Simulation summary

compound & symmetry & case & method & remark & result \\
\hline
Aurivillius-phase Bi$_2$O$_9$SrTa$_2$ & Cmc2$_1$ & Mn$_{\mathrm{Sr}}$ & r2SCAN & - & minimum Mn–O interatomic distance in charge state +1 1.95 angstrom; Mn off-site displacement, q = +1 0.96 angstrom \\
tetragonal perovskite BaO$_3$Ti & - & Mn$_{\mathrm{Ti}}$ & HSE06 & the perfect host is probably unstable at 0 K & minimum Mn–O interatomic distance in charge state +1 1.80 angstrom; Mn off-site displacement, q = +1 0.12 angstrom; minimum Mn–O interatomic distance in charge state 0 1.79 angstrom; Mn off-site displacement, q = 0 0.09 angstrom; minimum Mn–O interatomic distance in charge state -1 1.95 angstrom; Mn off-site displacement, q = -1 0.09 angstrom \\
Al$_2$MgO$_4$ spinel & Fd-3m & Mn$_{\mathrm{Mg}}$ & DD-RSH-CAM & this charge state isn't settled & minimum Mn–O interatomic distance in charge state 0 2.00 angstrom; Mn off-site displacement, q = 0 0.00 angstrom \\